| Crystal | Symmetry | Functional | EFG tensor eigenvalue V_zz for Co [×10²¹ V/m²] | EFG asymmetry parameter η at the Co site | Absolute value of the nuclear quadrupole coupling constant of cobalt [MHz] | Maximum cobalt nuclear quadrupole resonance (NQR) frequency [MHz] | EFG tensor eigenvalue V_zz for Sn [×10²¹ V/m²] | EFG asymmetry parameter η at the Sn site |
|---|---|---|---|---|---|---|---|---|
| Mg14CoSn | P-6m2 | r2SCAN meta-GGA | -3.07 | 0.07 | 31.1 | 6.67 | 2.41 | 0.01 |